DFT results

* orthorhombic (Pca2_1) Hf0.5Zr0.5O2(001) ferroelectric capacitor with Ti-terminated TiN(111) electrodes at zero bias, 8 cation planes thick, ordered alloy, rock-salt TiN strained to fit the film, abrupt single-domain model, polarization counted from cubic fluorite, with Pt in place of the metal of the electrode's first plane at its top interface, polarized toward the top interface, planes counted from the interface that the polarization points away from: r²SCAN+rVV10 (remark: not checked against measurements; an electrode reconstructed) mean cation Bader charge in cation plane 1 2.26 e, mean cation Bader charge in cation plane 2 2.66 e, mean cation Bader charge in cation plane 3 2.66 e, mean cation Bader charge in cation plane 4 2.67 e, mean cation Bader charge in cation plane 5 2.67 e, mean cation Bader charge in cation plane 6 2.67 e
* short-circuited TiC(111)/Zn0.67Mg0.33O(0001)/TiC(111) capacitor with a wurtzite film and C-terminated electrodes, 8 cation monolayers, zigzag cation ordering, rock-salt TiC electrodes strained to the film's in-plane lattice, single-domain, planes counted in the direction of P: r²SCAN+rVV10 (remark: not checked against measurements; the electrode is strained by up to 6.1%; an electrode reconstructed; an interface reacted) mean cation Bader charge in cation plane 1 1.35 e, mean cation Bader charge in cation plane 2 1.39 e, mean cation Bader charge in cation plane 3 1.41 e, mean cation Bader charge in cation plane 4 1.41 e, mean cation Bader charge in cation plane 5 1.41 e, mean cation Bader charge in cation plane 6 1.41 e